Crystal; Space group; System; Functional; Remark; Result
HfPdIn; P-62m, #189; -; r2SCAN; -; atomic volume 19 Å^3/atom
La2Sn5; P2/m; neutral La vacancy (10-fold site), 28-atom cell; PBEsol; -; electronic density of states near the Fermi level (within about 0.4 eV) 0.569 states/eV per atom
In8Te2Se3S3; Cm, #8; isolated sheet, 1-layer-thick film; HSE06+D3(BJ); doubtful: it includes the strain energy of another functional's geometry; formation energy from the elements -0.5 eV/atom
La2ZrPd9; P4/mmm, #123; neutral La vacancy defect (v_La), 24-site supercell, all Δμ = 0 relative to the elemental phases; PET-MAD-S 1.6 (machine-learned potential); -; formation enthalpy 4.5 eV
Sc3Pt2Ag3; P-62m, #189; -; r2SCAN; -; formation energy from the elements -0.8 eV/atom
L12 Ni3Sn; -; Ta incorporated on the Sn sublattice (Ta_Sn), 1-in-8 replacement; MS-B86bl; doubtful: it includes the strain energy of another functional's geometry; energy of substitution -0.8 eV
Pt6Ni5P; Immm; (001) surface, 11.5 Å film; BEEF-vdW; doubtful: it includes the strain energy of another functional's geometry; surface energy σ 1.8 J m-2
MnPdTe4(010) surface; C2/m, #12; slab thickness = 6.0 Å; PBEsol; -; surface energy σ 0.7 J m-2
Pt2Ag3; I4/mmm, #139; -; SevenNet-0 (machine-learned potential); -; lowest Γ-point phonon frequency excluding acoustic modes (imaginary reported as negative) 45.12 cm^-1
Zr3InB; Pm-3m; neutral B vacancy, 35-atom cell, from the pure elements; r²SCAN+SOC; doubtful: it includes the strain energy of another functional's geometry; formation enthalpy 1.9 eV
LiAuS2(010) surface; C2/m, #12; slab thickness = 12.4 Å; HSEsol; -; calculated band gap Eg 1.1 eV
Zn7Al; I4/mmm; (100) surface, 9.7 Å film; HSE06; doubtful: it includes the strain energy of another functional's geometry; surface energy σ 0.9 J m-2
Fe2Pt5Ni3; P4/mmm; -; EAM (force field); -; lowest Γ-point phonon frequency excluding acoustic modes (imaginary reported as negative) 41.50 cm^-1
In2Ga5P7; Cm, #8; -; r²SCAN+rVV10; -; "calculated largest gap near EF 1.692 eV; calculated energy of the lowest unoccupied state relative to the highest occupied state 1.692 eV"
orthorhombic GeSe; -; Co incorporated on the Ge sublattice (Co_Ge), 1-in-16 replacement; rVV10; -; energy of substitution 1.4 eV
Cs2MgFeC6N6; Fm-3m; neutral N vacancy, 32-atom cell; WC; -; "total spin magnetic moment of the cell 1 μ_B; highest spin moment of any atom 0.764 μ_B"
Hg4ZnSe2Te3(100) surface; Imm2, #44; slab thickness = 8.9 Å; PET-MAD-S 1.6 (machine-learned potential); -; surface energy σ 0.2 J m-2
CsLiPbSe2; C2/m, #12; -; r2SCAN; -; me* 0.46 m_0
La5AgS8; I-4, #82; neutral S vacancy defect (v_S) (site 2 of 2), 28-site supercell, all Δμ = 0 relative to the elemental phases; r2SCAN; -; formation enthalpy 3.6 eV
Ti5Ge(100) surface; Cmmm, #65; slab thickness = 3.9 Å; HSE06; -; calculated band gap Eg 0.0 eV
Pt9CuZn2; P4/mmm; Ga substituting for Zn, 1 in 8; r2SCAN; -; electronic density of states near the Fermi level (within about 0.4 eV) 0.736 states/eV per atom
Al5PSbAs3; Cm, #8; -; SCAN; -; directional harmonic mean hole mass ⟨1/mh*⟩⁻¹ 0.333 m_0
V3C; Cmcm; (110) surface, 8.4 Å film; HISS; -; work function 3.7 eV
PbB2Se4(100) surface; I422, #97; slab thickness = 3.7 Å; LDA; -; E_vac − E_VBM 5.4 eV